{"formula": "BaSrHfTiO6", "sg": "Pmm2", "xc": "r2SCAN", "remark": "doubtful", "m_h* (harmonic average over directions) [m0]": 1.290}